When MgIrAs in Pnma, no. 62 is calculated with r2SCAN, the interband ε2 (0.5 eV) is 34, the interband ε2 (0.75 eV) is 25, the interband ε2 (1 eV) is 17, the interband ε2 (1.25 eV) is 21, the interband ε2 (1.5 eV) is 23 and the interband ε2 (2 eV) is 13.
We ran r2SCAN on HfAl7 in Fm-3m and found that its interband ε2 (0.5 eV) is 206, its interband ε2 (0.75 eV) is 98, its interband ε2 (1 eV) is 82, its interband ε2 (1.25 eV) is 52, its interband ε2 (1.5 eV) is 37 and its interband ε2 (2 eV) is 18.